Simulation summary

## α-quartz SiO2 (P3221), Zr on Si's site next to interstitial Na, charge 0, spin 1/2, about C1 symmetry, nucleus: Si with 4 O at 1.58 to 1.63 Å, 3.32 Å from the atom with the most spin
HSE06 results
remark: this charge is never the stable one; the isotropic part lacks core polarization
principal ²⁹Si hyperfine value (smallest in size): -7.52 MHz
principal ²⁹Si hyperfine value (middle in size): -7.54 MHz
principal ²⁹Si hyperfine value (largest in size): -9.66 MHz

## ordered Hf0.5Zr0.5O2 (Pc), N_O-N_O pair, polar orthorhombic phase, Hf and Zr in alternate (001) planes, charge +1, spin 1/2, on the O site with 1 Hf and 2 Zr at a mean 2.11 Å and the O site with 1 Hf and 2 Zr at a mean 2.11 Å, about C1 symmetry, nucleus: Zr with 5 O at 2.05 to 2.22 Å and 2 N at 2.06 to 2.20 Å, 2.06 Å from the atom with the most spin
DD-PBE0 on HSE06 geometries results
remark: the isotropic part is numerically unsure by about 3 MHz; the isotropic part lacks core polarization
isotropic ⁹¹Zr hyperfine coupling a: 7.64 MHz

## interstitial H in amorphous In-Hf oxide (In:Hf = 5:1), Fermi level at the conduction band minimum, against ½H2
HSE06 (relaxed in HSE06) results
remark: a learned potential made the glass; the activation energy is too high, to judge by measurements on In-Ga-Zn oxides
standard deviation over samples of the lowest formation energy plus long-range migration barrier (charge +1): 0.07 eV

## reactant complex of the gas-phase abstraction Ti(CH3)2Cp2 + H → Ti(CH2)(CH3)Cp2 + H2, doublet
ωB97M-V//ωB97X-D3(BJ) results
remark: not checked against measurements
enthalpy at 298 K relative to the separated reactants: 0.5 kJ/mol

## amorphous gallium zinc oxide with an atomic Ga:Zn ratio of 2:1, Ga atom (bonded to 4 O at 1.82 to 1.88 Å) (the higher in coupling of 2 such), defect-free, quenched sample 6
HSE06 on r²SCAN geometries results
remark: such values missed their lab check; a learned potential made the glass
quadrupole coupling C_Q of ⁷¹Ga: 18.1 MHz

## zinc-blende BP (F-43m), Cu on B's site, charge -2, no free-carrier scattering
HSE06 (partly with r²SCAN force constants) + T-matrix and Boltzmann transport results
remark: the same calculation in r2SCAN missed its lab check on dopants that give free carriers; from a small supercell, whose images affect the defect strongly
threshold defect concentration (lowering the lattice thermal conductivity at 300 K by 10%): 1.3e+18 cm⁻³
threshold defect concentration (lowering the lattice thermal conductivity at 300 K by 50%): 3e+19 cm⁻³

## amorphous Ga-Zn oxide (Ga:Zn = 1:2), Zn atom (bonded to 4 O at 1.92 to 2.12 Å), defect-free, quenched sample 6
r2SCAN results
remark: such values missed their lab check; a learned potential made the glass
quadrupole coupling C_Q of ⁶⁷Zn: 27.2 MHz
field-gradient asymmetry η: 0.41

## gaseous SiMe(OMe)3, name: trimethoxy(methyl)silane
binary-encounter-Bethe (BEB) theory on G0W0 levels//ωB97X-D3(BJ) results
remark: not checked against measurements
total electron-impact ionization cross section at 12 eV: 0.320 Å²
total electron-impact ionization cross section at 15 eV: 1.86 Å²
total electron-impact ionization cross section at 20 eV: 6.07 Å²
total electron-impact ionization cross section at 30 eV: 12.7 Å²
total electron-impact ionization cross section at 50 eV: 18.5 Å²
total electron-impact ionization cross section at 70 eV: 20.0 Å²

## F at an interstitial site in amorphous In-Ga-Zn oxide (In:Ga:Zn = 1:4:1 at. ratio), mean over sites
r²SCAN + transition-state theory results
remark: a learned potential made the glass; not checked against measurements; a lower hop is often missed; one hop doesn't show how mobile it is
log10 of the lowest-barrier hop's rate per second (charge -1, F moves to another place, at 100 °C): -1.8
log10 of the lowest-barrier hop's rate per second (charge -1, F moves to another place, at 250 °C): 2.5
log10 of the lowest-barrier hop's rate per second (charge -1, F moves to another place, at 400 °C): 4.8

## amorphous multicomponent oxide with In, Ga and Zn cations in a mole ratio of 5:1:3, Zn atom (bonded to 4 O; 2.86 Å from the defect) at an O vacancy holding one H (charge +1; as H on metal; the missing O was bonded to 2 In and 2 Zn; nearest metals Zn at 1.8 Å, In at 2.2 Å, In at 2.2 Å, Zn at 2.9 Å and Zn at 3.5 Å)
r2SCAN results
remark: such values missed their lab check; a learned potential made the glass
quadrupole coupling C_Q of ⁶⁷Zn: 21.0 MHz
field-gradient asymmetry η: 0.36

## the reaction Ni(acac)2(g) + 8 H2O2(g) → Ni(s) + 10 CO2(g) + 15 H2(g), acac: acetylacetonate
CCSD(T) with measured sublimation enthalpies results
reaction enthalpy at 298 K: -21.50 eV

## beta-Ga2O3 (C2/m), Ti_Ga-Ge_Ga pair, charge +1, spin 1/2, on the Ga site with 4 O at a mean 1.84 Å and the Ga site with 6 O at a mean 2.00 Å, about C1 symmetry, nucleus: Ga with 4 O at 1.83 to 1.87 Å, 3.43 Å from the atom with the most spin
HSE06 results
remark: rough, as it's sensitive to the k-mesh; the isotropic part lacks core polarization
isotropic ⁶⁹Ga hyperfine coupling a: 11.8 MHz
axial ⁶⁹Ga hyperfine coupling b (A∥ = a + 2b): 0.66 MHz

## the reaction IrF6* → IrF5* + F* on Si-terminated IrSi(011) (axes b < a < c) precovered with 19.1 Ir per nm², 1.57 nm² cell
rev-vdW-DF2 results
remark: the surface itself rearranges
Ir-F distance in the transition state (breaking bond): 2.60 Å
magnitude of the transition state's imaginary frequency (rigid slab): 44 cm-1
net Bader charge on the adsorbate in the transition state: -1.35 e
zero-point correction to the forward barrier: -0.01 eV

## amorphous In-Ga oxide (In:Ga = 1:5), O atom (bonded to 1 In and 2 Ga; to 2 In and 2 Ga without the defect; 3.80 Å from the defect) at an O vacancy (charge +2; the missing O was bonded to 1 In and 2 Ga; nearest metals Ga at 2.1 Å, Ga at 2.4 Å, In at 2.5 Å, Ga at 3.6 Å and Ga at 3.6 Å)
r2SCAN results
remark: such values missed their lab check; a learned potential made the glass; includes a lasting rearrangement of the glass; the sign means little, as η is near 1
quadrupole coupling C_Q of ¹⁷O: -3.84 MHz
field-gradient asymmetry η: 0.92

## SiO2 over Si3N4, Si atom (bonded to 4 O at 1.58 to 1.80 Å; 2.7 Å from the defect's centre; 3.3 Å into the amorphous SiO2 from the interface) at an O vacancy (charge +2; 5.2 Å into the amorphous SiO2 from the interface) in a stack
PBEsol ΔSCF on HSE06 geometries results
remark: atoms' shifts narrowly missed their lab check; one small model of the interface; the frozen core made Si's shifts 12% too large in test molecules; not converged with the cell's size
core-level Si 2p binding-energy shift (relative to the same atom without the defect): 1.60 eV
initial-state part of the Si 2p shift (relative to the same atom without the defect): 1.84 eV

## wurtzite GaN, Au_Ga defect, charge 0, spin 1, about Cs symmetry, nucleus: N with 3 Ga at 1.88 to 1.93 Å and 1 Au at 2.12 Å, 2.12 Å from the atom with the most spin, mean of 2 alike
PBEsol on HSE06 geometries results
remark: the ground state is unsure
isotropic ¹⁴N hyperfine coupling a: 2.58 MHz
axial ¹⁴N hyperfine coupling b (A∥ = a + 2b): 2.78 MHz
quadrupole coupling eQVzz/h of ¹⁴N: 0.76 MHz
net spin on the atom (in its Voronoi cell): 0.162 electrons

## AlH3(N(CH3)3) adsorbed on Al/Sc-terminated Al3Sc(111) precovered with 7.7 Br per nm², 1.16 nm² cell
RPBE//rev-vdW-DF2 results
remark: a rough estimate, and no saddle; the path's top lies elsewhere
energy to press the molecule through the layer, relative to the gas: 1.58 eV

## O_i near the a-HfO2/a-Al2O3 interface, 1.7 Å into the amorphous Al2O3 from interface 1, bonded to 2 Al + 1 Hf at charge +2, bonded to 3 Al at charge -2
HSE06 results
remark: one site in one model; the defect moves or rebonds away from this site; its depth differs with its charge; this method missed its lab check; includes rebonding
vertical level above valence band of amorphous HfO2 (charge +1 to 0): 2.93 eV
relaxation energy after the vertical transition (charge +1 to 0): 1.82 eV
mass-weighted displacement ΔQ between the charge states (+1/0): 20.5 amu^½ Å

## antipolar orthorhombic (Pbca) HfO2 with La on 12.5% of the cation sites and compensating vacancies on 3.12% of the O sites, with the dopants filling adjacent cation planes in turn, normal to the polar phase's a axis, stress-free, Hf28La4O62 cell
r2SCAN results
remark: not checked against measurements
shortest edge of the pseudocubic cell: 5.077 Å
middle edge of the pseudocubic cell: 5.138 Å
longest edge of the pseudocubic cell: 5.312 Å

## cubic AlAs (F-43m), As-on-Al substitution in the As core of the 30° partial dislocation (Shockley type), Burgers vector 1/6⟨112⟩, line along ⟨110⟩, glide plane (111), core structure: glide set, with its core atoms paired along the line, one defect per 16.1 Å of line
r2SCAN results
remark: this method missed its lab check in Si
binding energy to the dislocation (positive if they attract, Fermi level 0.69 eV above the valence band): 0.61 eV
binding energy to the dislocation (positive if they attract, Fermi level 1.05 eV above the valence band): 0.85 eV

## the transition state in the aqueous cleavage of the Sn-O bond of SnF3-OSi(OH)3 (a cluster model of a silicate of Sn) by acid hydrolysis with H3O⁺, 3 further explicit waters, etchant at 1 mol/L, hydrolysis; at this point: Sn-O breaks
ωB97M-V/SMD//B3LYP-D4 results
Sn-O Wiberg bond order (bond to the leaving group): 0.13
intrinsic atomic orbital charge on the central Sn: 2.11 e
intrinsic atomic orbital charge on the leaving O: -0.88 e

## c-BN:Se (F-43m) with Se_N on 3.12% of N sites, 2.7×10²¹ cm⁻³, periodic array of neutral dopants, at the undoped r2SCAN lattice, no spin-orbit coupling
HSE06 on r²SCAN geometries results
remark: not checked against measurements
band velocity relative to the undoped band's (corrected for the array's band folding, at the Fermi surface): 1.02
spectral weight kept by the unfolded band (at the Fermi surface): 84 %
share of the band on Se (at the Fermi surface): 6.3 %
share of the band on the replaced atom before doping (at the Fermi surface): 1.3 %

## cubic Ir (Fm-3m), free-standing (111) slab, 3.11 nm thick,, 14 atomic layers, with 7.8 F atoms/nm² adsorbed in an ordered layer on the top face
PBEsol on rescaled r²SCAN geometries results
remark: not checked against measurements
adsorption energy per F atom (against ½ F2, negative if bound, without zero-point energy): -2.35 eV

## Al(CH3)ClI(ads) → Al(CH3)I(ads) + Cl(ads) on Al-terminated D023-ZrAl3(110)
harmonic transition-state theory on rev-vdW-DF2 results
remark: this method missed its lab check on barriers
log10 of the forward rate constant in s⁻¹ (200 °C): 11.7
log10 of the forward rate constant in s⁻¹ (300 °C): 11.9
log10 of the forward rate constant in s⁻¹ (400 °C): 12.1
log10 of the backward rate constant in s⁻¹ (300 °C, per site at unit coverages): 11.4
log10 of the reaction probability per collision from the gas (300 °C): 0.0

## tetragonal ordered Mg0.5Zn0.5Se (P-4m2), C_Mg defect, an ordered alloy, with the pure elements as reservoirs
rev-vdW-DF2 with HSE06 band edges results
remark: not checked against measurements
formation energy with Fermi level in mid gap: 7.14 eV
most stable charge with Fermi level in mid gap: 0.00 e

## an O vacancy near the interface of Al2O3 on As-terminated GaAs(001), 4.0 Å into the amorphous Al2O3 from interface 1, the upper As-terminated (001) face of GaAs against Al2O3, at a site bonded to 3 Al
HSE06 results
remark: one site in one model; a metastable level; not converged with the cell's size; a lower structure may be missing; this method missed its lab check; includes rebonding
mass-weighted displacement ΔQ between the charge states (+2/+1): 9.9 amu^½ Å

## BAs (F-43m) with Mg replacing 1.56% of the B atoms (5.7×10²⁰ cm⁻³), periodic array of neutral dopants, at the undoped r2SCAN lattice, no spin-orbit coupling
HSE06 on r²SCAN geometries results
remark: not checked against measurements
shift on doping of the lowest level into which the valence band edge splits: -0.518 eV
spectral weight of the lowest level into which the valence band edge splits: 22 %
shift on doping of the second-lowest level into which the valence band edge splits: 0.217 eV
spectral weight of the second-lowest level into which the valence band edge splits: 76 %

## near-interfacial H_i defect in a heterostructure of a-Al2O3 on bixbyite In2O3(001), 0.6 Å into the amorphous Al2O3 from interface 2, bonded to 1 O at charge +1, bonded to 2 Al at charge -1
r2SCAN results
remark: one site in one model; shallow levels aren't counted
stable charge across the gap of bixbyite In2O3: 1 e

## GaInTe3 monolayer, α-In2Se3 structure, tellurium-gallium-tellurium-indium-tellurium from the bottom, the polar form is the one with its fourfold metal below, in a form with the polarity reversed, on its own relaxed lattice
PBEsol results
remark: not checked against measurements; the gap closes away from the polar form, so it's sensitive to the k-mesh
energy relative to the polar form: 282.07 meV per 5-atom cell

## reaction Hf(cyclo[CCHCHCHCH])(Cp)* → Hf(Cp)* + cyclo[CCHCHCHCH]* on Hf/N-terminated HfN(100)
harmonic transition-state theory on rev-vdW-DF2 results
remark: this method missed its lab check on barriers; DFT didn't follow the whole path
log10 of the forward rate constant in s⁻¹ (200 °C): -5.2
log10 of the forward rate constant in s⁻¹ (300 °C): -2.1
log10 of the forward rate constant in s⁻¹ (400 °C): 0.1
log10 of the backward rate constant in s⁻¹ (300 °C, per site at unit coverages): 8.2

## amorphous In-Ga oxide (In:Ga = 2:1), In atom (bonded to 6 O; 2.54 Å from the defect) at interstitial H (charge -1; as a hydroxyl; nearest metals In at 2.5 Å, Ga at 2.7 Å, In at 2.8 Å, In at 2.8 Å and Ga at 2.9 Å)
HSE06 on r²SCAN geometries results
remark: such values missed their lab check, which had only other elements; a learned potential made the glass; it may ionize in a larger cell; metals trap two of the electrons, and in HSE06 such forms are almost never as stable as charge +1; includes a lasting rearrangement of the glass
quadrupole coupling C_Q of ¹¹⁵In: 129 MHz

## the gas-phase protolysis RhF6 + H2O2 → Rh(OOH)F5 + HF
ωB97X-D3(BJ) results
H-F distance (new bond in the second product): 0.93 Å
H-F Mayer bond order (new bond in the second product): 0.97